r2SCAN+rVV10 gives bis(ethylcyclopentadienyl)ruthenium adsorbed on methyl-terminated amorphous SiO$_{2}$ with residual OH (2.8 Si-CH$_{3}$ and 1.4 OH per nm²), a model of SiOCH (in-plane cell area 1.45 nm²) (remark: one patch of a glass that a learned potential made; the slab may have a lower form) a change in the cell's dipole moment on adsorption (positive if its positive end points outward) of 0.06 e Å, a zero-point correction to the adsorption energy of 0.01 eV and a harmonic entropy of adsorption (250 °C, 1 bar) of -179 J/(mol K).